intermetallic HfRuCoGa (space group #216) by DFT-HSE06 → shear modulus (Hill average) 121.0 GPa, Young's modulus (Hill average) 304.0 GPa, elastic constant C11 359.9 GPa, elastic constant C12 132.1 GPa, elastic constant C44 125.9 GPa, Poisson's ratio (Hill average) 0.256